{"compound": "Lu2GaAlO6", "space_group": "Cm", "method": "PBE0@PBE", "calculated minimum vertical band gap [eV]": 6.306}
{"compound": "GaAl2As3", "space_group": "P3m1", "method": "PET-MAD-S 1.6+D3(BJ) (machine-learned potential)", "average volume per atom [Å^3/atom]": 22.5}
{"compound": "ordered W0.5Mo0.5S2", "system": "freestanding sheet, biaxially strained in plane by -1%", "method": "PBE", "lowest zone-centre optic mode frequency (negative when imaginary) [1/cm]": 144.8}
{"compound": "TeMoO6", "space_group": "P4mm", "method": "PBEsol", "remark": "doubtful", "hole effective mass (harmonic mean over directions) [mₑ]": 1.455}
{"compound": "ordered AlP0.25As0.75", "space_group": "Pm", "method": "PBEsol", "remark": "without LO-TO splitting", "highest Γ-point phonon frequency [1/cm]": 407}
{"compound": "Ag6InSn", "space_group": "P4/mmm", "system": "-4.5% biaxial strain in the (001) plane", "method": "PBEsol", "average volume per atom [Å^3/atom]": 17.4}
{"compound": "NbSiC2", "space_group": "P3m1", "system": "P3m1 atomic arrangement with 38% mixed pairs", "method": "optB88-vdW", "remark": "doubtful: it includes the strain energy of another functional's geometry", "E − E(P63mc ordering) [meV per atom]": -32.33}
{"compound": "LuIn3", "space_group": "Pm-3m", "system": "with the lattice vectors of LaIn3", "method": "PET-OMAD-S (machine-learned potential)", "bulk elastic modulus [GPa]": 36}
{"compound": "GaAl2SbAs2", "space_group": "I-4m2", "system": "at 2 GPa", "method": "SevenNet-l3i5 (machine-learned potential)", "average volume per atom [Å^3/atom]": 25.2}
{"compound": "Ga2In3AlN6", "space_group": "Amm2", "method": "r2SCAN", "electron band mass [mₑ]": 0.28}
{"compound": "TiC2O6", "space_group": "C2", "method": "PBE", "remark": "doubtful", "electron band mass [mₑ]": 4.05}
{"compound": "ordered Ga0.5Al0.5Sb", "space_group": "P3m1", "method": "PBE+D3(BJ)", "average volume per atom [Å^3/atom]": 28.9}
{"compound": "Cu2ZnGeTe4", "space_group": "I-42m", "system": "+0.5% biaxial strain in the (001) plane", "method": "r2SCAN", "unit cell dimension a [Å]": 6.056, "lattice parameter c [Å]": 11.92, "ρ [g/cm³]": 5.894, "mean NN distance [Å]": 2.583, "d_min(Zn–first shell) [Å]": 2.673, "largest Zn–ligand distance in the first coordination shell [Å]": 2.673, "expt.": "unstrained Cu2ZnGeTe4 (I-42m): a = 5.954 Å (reported as stannite, Cu/Zn disorder likely, X-ray diffraction); unstrained Cu2ZnGeTe4 (stannite, I-42m): density 6.067 g/cm³ (300 K, X-ray)"}
{"compound": "LaIr3Si2", "space_group": "P6/mmm", "method": "vdW-DF", "average volume per atom [Å^3/atom]": 17.8}
{"compound": "Fe5Co3", "space_group": "Im-3m", "system": "under biaxial strain of +3% in the (111) plane", "method": "PBEsol", "net magnetic moment μ [μ_B/atom]": 2.30}
{"compound": "B1 HfN", "method": "PET-OMat-S (machine-learned potential)", "longitudinal sound velocity vl (polycrystalline) [km/s]": 5.634, "S-wave velocity of the polycrystalline material [km/s]": 3.143, "Debye characteristic temperature from elastic data [K]": 459.6, "expt.": "Debye temperature 421 K (calorimetric)"}
{"compound": "PtS", "space_group": "P4_2/mmc", "method": "r2SCAN", "remark": "without LO-TO splitting", "highest Γ-point phonon frequency [1/cm]": 474}
{"compound": "TlCl", "space_group": "Cmcm", "system": "under biaxial strain of +0.5% in the (100) plane", "method": "PBEsol", "lowest zone-centre optic mode frequency (negative when imaginary) [1/cm]": 21.98, "average ε∞": 5.302, "static refractive index n(0) averaged over directions": 2.303, "expt.": "unstrained TlCl (Pm-3m): refractive index 2.247 (at 589 nm, 298 K); unstrained TlCl (phase not stated): electronic permittivity 5 (at 5 K or lower)"}
{"compound": "ordered Ga0.75Al0.25", "space_group": "I4/mmm", "system": "under 8 GPa pressure", "method": "LDA", "average volume per atom [Å^3/atom]": 15.3}
{"compound": "CeCuSn", "space_group": "P63mc", "method": "PBEsol", "spin polarization around the Fermi energy [%]": 82.72, "maximum local spin moment [μ_B]": 0.742}
{"compound": "Ga4AlPAs4", "space_group": "Cm", "system": "+2.25% biaxial strain in the (001) plane", "method": "HSE06@PBE", "calculated minimum vertical band gap [eV]": 1.385}
{"compound": "ordered CdS0.5Se0.5", "space_group": "R3m", "method": "r2SCAN+D4", "electron band mass [mₑ]": 0.12}
{"compound": "Sc2InN3", "space_group": "P-3m1", "system": "+1% biaxial strain in the (0001) plane", "method": "PBE", "calculated minimum vertical band gap [eV]": 2.194}
{"compound": "HfTiC", "space_group": "R3m", "system": "+1.5% biaxial strain parallel to (10-10), zero out-of-plane strain", "method": "PBEsol", "mean NN distance [Å]": 2.163, "d_min(C–first shell) [Å]": 2.114, "largest C–ligand distance in the first coordination shell [Å]": 2.273}